Calculated properties

We ran r²SCAN on monoclinic KAsH2 in P2_1/m, no. 11 and found that its E_form is -0.30 eV/atom.
We ran r²SCAN on tetragonal InAgCuHo in P4/nmm, no. 129 and found that its average volume per atom is 19.2 Å^3/atom.
When cubic AuK2 in Fm-3m, no. 225 (wavelength: 633, thickness: 10) is calculated with GGA-PBE, the CIE b* is 68, the CIELAB chroma C*ab is 68, the flat-surface absorptance averaged over the solar spectrum is 63 %, the VLT of a 10 nm film is 83 % and the spectral width of the hyperbolic region is 0.00 eV.
When rhombohedral Mg2YSbO6 in R3, no. 146 is calculated with r²SCAN, the average volume per atom is 11.7 Å^3/atom.
We ran r²SCAN on ordered inverse spinel zinc orthostannate in P4_122, no. 91 and found that its calculated minimum direct band gap is 2.01 eV.
When tetragonal Hg5ZrMg3 in I4mm, no. 107 is calculated with r2SCAN+rVV10, the magnetic moment is 0.00 Bohr magnetons per atom.
We ran r²SCAN on orthorhombic CuLi2KF5 in Amm2, no. 38 and found that its calculated bandgap energy is 0.87 eV.
When HfSb2 in I4/mcm (element: Sb) is calculated with PBEsol, harmonic, the lowest Γ-point optical phonon frequency (PBEsol, negative if imaginary) is 57 cm⁻¹, the PBEsol maximum zone-center phonon frequency without the nonanalytic term is 204 cm⁻¹, the minimum phonon wavenumber over wave vectors that double the unit cell (DFT-PBEsol, negative when imaginary) is 66 cm⁻¹, the PBEsol frequency of the most unstable phonon mode (negative, or 0 if no mode is unstable) is 0 cm⁻¹, the upper edge of the PBEsol phonon spectrum is 204 cm⁻¹ and the PBEsol mean phonon frequency ⟨ω⟩ is 124 cm⁻¹.